DFT results

With B3LYP-D4/C-PCM with 12 explicit outer waters, we obtain for [La(H₃SiO₄)(H₂O)₇]²⁺ dissolved in water (square antiprismatic, singlet, ligand bound by 1 O, protonated at O ×3; ligand, in any protonation state: silicate) a La–O(ligand) distance (mean) of 2.449 angstrom, an average La–OH₂ bond length of 2.668 angstrom, a H-bond count with outer waters (solute as donor) of 13 and a number of HOH···solute hydrogen bonds from the outer waters of 6.